First-principles data

With ωB97M-V//ωB97X-D3(BJ), we obtain for gaseous MoCl5(NMe3) (name: pentachloro(trimethylamine)molybdenum) (remark: not checked against measurements; far from the other functionals) a vertical ionization energy of 8.96 eV, an adiabatic electron affinity (AEA) of 4.16 eV and a vertical detachment energy (VDE) of the anion of 4.35 eV.
Calculations on gaseous TaCl (name: tantalum monochloride) with PBE0-D3(BJ)//ωB97X-D3(BJ) (remark: not checked against measurements; includes a large, rough spin-orbit shift; a ground state's spin is unsure) yield a vertical ionization energy of 7.36 eV and an adiabatic IP of 7.27 eV.
Calculations on gaseous CHFCl (name: chlorofluoromethyl radical) with PBE0-D3(BJ)//ωB97X-D3(BJ) (remark: not checked against measurements) yield a vertical ionization energy of 9.34 eV, an EA_v of -0.08 eV and a vertical detachment energy (VDE) of the anion of 2.15 eV.
With B2GP-PLYP-D3(BJ)//ωB97X-D3(BJ), we obtain for gaseous Co(MeCp)2 (name: bis(methylcyclopentadienyl)cobalt) (remark: the double hybrid and the other functionals disagree) a vertical ionization energy of 4.45 eV.
With B2GP-PLYP-D3(BJ)//ωB97X-D3(BJ), we obtain for gaseous B(tBu)Cl2 (name: (tert-butyl)dichloroborane) a vertical ionization energy of 10.53 eV and an adiabatic IP of 9.62 eV.
With B2GP-PLYP-D3(BJ)//ωB97X-D3(BJ), we obtain for gaseous Ta(NtBu)Br (name: bromo(tert-butylimido)tantalum) (remark: not checked against measurements; a ground state's spin is unsure) a vertical ionization energy of 6.93 eV, an adiabatic IP of 6.69 eV, an EA_v of 1.35 eV and an adiabatic electron affinity (AEA) of 1.74 eV.
With PBE0-D3(BJ)//ωB97X-D3(BJ), we obtain for gaseous ZnH2 (name: zinc dihydride) (remark: not checked against measurements) a vertical ionization energy of 10.65 eV and an adiabatic IP of 10.42 eV.
Calculations on gaseous CuF (name: copper monofluoride) with B2GP-PLYP-D3(BJ)//ωB97X-D3(BJ) (remark: the double hybrid and the other functionals disagree) yield a vertical ionization energy of 11.10 eV.
With B2GP-PLYP-D3(BJ)//ωB97X-D3(BJ), we obtain for gaseous CHI (name: iodomethylene) (remark: a ground state's spin is unsure) a vertical ionization energy of 8.92 eV and an adiabatic IP of 8.46 eV.
With ωB97M-V//ωB97X-D3(BJ), we obtain for gaseous Ti(MeCp)Br3 (name: tribromo(methylcyclopentadienyl)titanium) (remark: not checked against measurements) a vertical ionization energy of 9.25 eV, an adiabatic IP of 8.89 eV, an EA_v of 2.09 eV, an adiabatic electron affinity (AEA) of 2.58 eV and a vertical detachment energy (VDE) of the anion of 2.83 eV.
With B2GP-PLYP-D3(BJ)//ωB97X-D3(BJ), we obtain for gaseous Zn(nPr) (name: propylzinc) (remark: not checked against measurements) a vertical ionization energy of 6.93 eV, an adiabatic IP of 6.80 eV, an EA_v of 0.63 eV, an adiabatic electron affinity (AEA) of 0.77 eV and a vertical detachment energy (VDE) of the anion of 0.82 eV.
With CCSD(T)//ωB97X-D3(BJ), we obtain for gaseous SnOCl2 (name: dichlorooxotin) (remark: not checked against measurements) a vertical ionization energy of 10.50 eV, an adiabatic IP of 10.04 eV, an EA_v of 1.62 eV, an adiabatic electron affinity (AEA) of 2.93 eV and a vertical detachment energy (VDE) of the anion of 4.11 eV.
With B2GP-PLYP-D3(BJ)//ωB97X-D3(BJ), we obtain for gaseous NbF4(NCO) (name: tetrafluoro(isocyanato)niobium) (remark: not checked against measurements) a vertical ionization energy of 12.38 eV, an adiabatic IP of 10.89 eV, an EA_v of 1.56 eV, an adiabatic electron affinity (AEA) of 2.32 eV and a vertical detachment energy (VDE) of the anion of 2.91 eV.
Calculations on gaseous SnMe(OH)3 (name: trihydroxo(methyl)tin) with B2GP-PLYP-D3(BJ)//ωB97X-D3(BJ) (remark: not checked against measurements) yield a vertical ionization energy of 10.71 eV, an adiabatic IP of 9.94 eV, an adiabatic electron affinity (AEA) of 0.42 eV and a vertical detachment energy (VDE) of the anion of 1.98 eV.
With PBE0-D3(BJ)//ωB97X-D3(BJ), we obtain for gaseous Mo(dmae) (name: (2-dimethylaminoethoxo)molybdenum) (remark: not checked against measurements) a vertical ionization energy of 5.70 eV, an adiabatic IP of 5.32 eV and an EA_v of 0.13 eV.
With PBE0-D3(BJ)//ωB97X-D3(BJ), we obtain for gaseous Li(O2CH) (name: (formato)lithium) (remark: not checked against measurements) a vertical ionization energy of 10.41 eV and an adiabatic IP (cation undergoes rearrangement) of 9.21 eV.